Simulation summary

## reaction Ir(EtCp)(chd)* → Ir(cyclo[C(CH2CH2)CHCHCHCH])(chd)* + H* on Ir(100), chd: 1,3-cyclohexadiene
harmonic transition-state theory on rev-vdW-DF2 results
remark: this method missed its lab check on barriers
log10 of the reaction probability per collision from the gas (300 °C): 0.0

## α-quartz SiO2, boron-on-silicon substitution next to a germanium-on-silicon substitution, spin magnetic moments of 1 and 0 μB in charge states 0 and -1, respectively
r2SCAN results
remark: from an extrapolated curve; such barriers missed their lab check, and real ones can be far lower
classical capture barrier from the configuration-coordinate curves (hole capture at charge -1): 0.11 eV

## BeO (P63mc), wurtzite structure, in shear on (0001) along [1-100], other stresses relaxed
r2SCAN results
true shear stress (at 1.4% shear strain): 2.05 GPa
true shear stress (at 3.5% shear strain): 5.09 GPa
true shear stress (at 7% shear strain): 9.98 GPa
true shear stress (at 10.5% shear strain): 14.5 GPa
true shear stress (at 14% shear strain): 18.4 GPa
true shear stress (at 17.5% shear strain): 21.7 GPa

## bare Mo(110), band of the symmetric Mo-F stretch of F bonded to three Mo (one mode per cell) at the reacting site before the step F* + BF2* → BF3 (earlier: BF3 dissociates at its bond to F), 1.1 nm² cell
rev-vdW-DF2 results
remark: not checked against measurements
infrared intensity (per cell, field normal to the surface): 2.1 km/mol

## reaction Al(CH3CH(CH2)CH3)(acac)* → Al(acac)* + CH3CH(CH2)CH3* on Al-terminated NiAl(100), acac: acetylacetonate
harmonic transition-state theory on RPBE//rev-vdW-DF2 results
log10 of the forward rate constant in s⁻¹ (200 °C): -5.6
log10 of the forward rate constant in s⁻¹ (300 °C): -2.4
log10 of the forward rate constant in s⁻¹ (400 °C): -0.2
log10 of the backward rate constant in s⁻¹ (300 °C, per site at unit coverages): 1.5

## bare In0.5Ga0.5As(110), O atom (bonded to C, and to Ga of the surface) of intact adsorbed acetic acid, coverage 0.69 per nm²
r2SCAN+rVV10 results
remark: the alloy is an ordered stand-in
bond length O-C: 1.24 Å
bond length O-Ga (to the surface): 2.04 Å
height above the adsorbate-free surface's top heavy atom: 0.9 Å

## Ge4SeS3 (P-1), Au on Ge's site, an ordered alloy, on the 2i site with 2 S + 1 Se neighbours at a mean 2.48 Å
r2SCAN+rVV10 with HSE06 band edges + a polaron self-interaction correction results
remark: spin-orbit coupling matters here, and is left out; less sure for a partly filled d or f shell; may be too deep; a charge may not be stable; this method missed its lab check
transition level above valence band (0/-1): 0.36 eV
transition level below conduction band (0/-1): 1.25 eV

## sapphire (Al2O3), calcium-on-aluminum substitution next to a fluorine-on-oxygen substitution, charge -1, spin 1/2, about C1 symmetry, nucleus: O with 4 Al at 1.82 to 2.04 Å, 2.03 Å from the atom with the most spin
r2SCAN on HSE06 geometries results
remark: this charge is never the stable one
quadrupole coupling eQVzz/h of ¹⁷O: 2.34 MHz
net spin on the atom (in its Voronoi cell): 0.099 electrons